Calculated properties

Compound & Case & Functional & Remark & Log10 of the net rate per site in s⁻¹, ignoring competing reactions (150 °C) & Log10 of the net rate per site in s⁻¹, ignoring competing reactions (250 °C) & Log10 of the net rate per site in s⁻¹, ignoring competing reactions (350 °C) & Log10 of the net rate per site in s⁻¹, ignoring competing reactions (450 °C) \\
\hline
a-SiO$_2$ (4.1 OH/nm²) & reaction O-H* + GaCl3 → O-GaCl2* + HCl, surface cell area 1.45 nm², p = 10 Pa & transition-state theory on HSE06-D3(BJ)//r2SCAN+rVV10 & r2SCAN+rVV10 missed its lab check on sticking probabilities; one patch of a glass that a learned potential made; the adsorbed and transition states count from slightly different forms of the surface; the reference surface relaxed to a lower form; the slab has a lower form & 2.4 & 3.6 & 3.1 & 2.6 \\